Formula & Space group & Method & Volume [Å³/atom] \\
\hline
Sc₂Zr₈Ir₉AuSb₁₀ & Cm, no. 8 & r2SCAN+rVV10 & 21.1 \\
Ca₄YN₃ & R3̄m, no. 166 & r2SCAN meta-GGA & 21.4 \\
AgNiCoO₄ & P2₁, no. 4 & HSEsol & 11.2 \\
LiCaAsO₄ & P31c, no. 159 & r2SCAN meta-GGA & 12.6 \\